First-principles data

Task: estimate the r²SCAN+SOC result for a (010)-oriented surface of monoclinic Cd4SSe3 (space group C2/m) (5.9 Å thick) (remark: doubtful: it includes the strain energy of another functional's geometry).
Answer: E_surf 0.76 J m-2

Q: What does DFT-PBEsol give for a (100)-oriented surface of orthorhombic AuSnSb2 (space group Cmmm) (11.8 Å thick)?
A: The E_surf is 0.33 J m-2.

Task: estimate the r²SCAN+rVV10+SOC result for a (010)-oriented surface of orthorhombic Ti3Ru (space group Cmcm) (8.8 Å thick) (remark: doubtful: it includes the strain energy of another functional's geometry).
Answer: E_surf 2.30 J m-2

Task: estimate the MACE-MPA-0 (machine-learned potential) result for a (101)-oriented surface of tetragonal Ti2Ru3Al (space group P4/mmm) (8.6 Å thick).
Answer: E_surf 2.90 J m-2

Q: What does BLYP give for a (110)-oriented surface of cubic MgZrPtAg (space group F-43m) (9.3 Å thick) (remark: doubtful: it includes the strain energy of another functional's geometry)?
A: The E_surf is 0.68 J m-2.

Q: What does PET-MAD-S 1.6 (machine-learned potential) give for a (110)-oriented surface of cubic ZrNH (space group F-43m) (7.0 Å thick)?
A: The E_surf is 1.53 J m-2.

Task: estimate the DFT (LDA) result for a (001)-oriented surface of orthorhombic YNiO3 (space group Pnma) (7.7 Å thick) (remark: doubtful: it includes the strain energy of another functional's geometry).
Answer: E_surf 1.83 J m-2

Q: What does SevenNet-l3i5 (machine-learned potential) give for a (111)-oriented surface of L12 Fe3Ni (6.0 Å thick)?
A: The E_surf is 1.93 J m-2.